Formula & Case & Method & Remark & Quadrupole coupling C_Q of ¹⁷O [MHz] \\
\hline
amorphous In-Ga-O with In:Ga = 1:2 & O atom (bonded to 3 Ga at 1.82 to 2.31 Å), undefected host, quenched structure no. 3 & HSE06 on r2SCAN geometries & such values missed their lab check; a learned potential made the glass & 5.34 \\
amorphous Ga-Zn-O with Ga:Zn = 2:1 & O atom (bonded to 2 Ga and 1 Zn; 2.35 Å from the defect) at interstitial H (charge -1; as H on metal; nearest metals Ga at 1.6 Å, Ga at 2.0 Å, Ga at 2.5 Å, Ga at 3.1 Å and Zn at 3.4 Å) & HSE06 on r2SCAN geometries & such values missed their lab check; a learned potential made the glass; usually not the lowest form at this charge & 5.37 \\
amorphous In-Zn oxide (In:Zn = 2:1) & O atom (bonded to 3 In; 2.59 Å from the defect) at an O vacancy holding two H (charge 0; as two H on metals; the missing O was bonded to 4 In; nearest metals In at 1.7 Å, In at 2.4 Å, In at 2.4 Å, In at 2.8 Å and Zn at 3.7 Å) & LAK on r2SCAN geometries & such values missed their lab check; a learned potential made the glass; includes a lasting rearrangement of the glass & 3.99 \\